| crystal | case | functional | remark | log10 of the uptake rate on Mo(110) over that on Si3N4 (250 °C) | log10 of the uptake rate on Mo(110) over that on Si3N4 (400 °C) | log10 of the uptake rate on Mo(110) over that on Si3N4 (550 °C) |
|---|---|---|---|---|---|---|
| pristine Mo(110) compared with an amorphous Si₃N₄ surface carrying 4.3 NH₂ and 4.3 NH groups per nm² | initial uptake of MoCl5 after the inhibitor benzotriazole (100 Pa; a layer with a one-molecule gap in each cell wherever it stays), p_precursor = 10 Pa | transition-state theory on optB88-vdW//r2SCAN+rVV10 (no better than guessing on published processes) | r2SCAN+rVV10 missed its lab check on sticking probabilities; first steps on ideal surfaces, not a film's selectivity; one patch of a glass that a learned potential made; the slab has a lower form; this approach missed its lab check on selectivity; uptake on Mo(110) may be too high; uptake on Si3N4 is rough | 0.0 | 0.2 | 0.8 |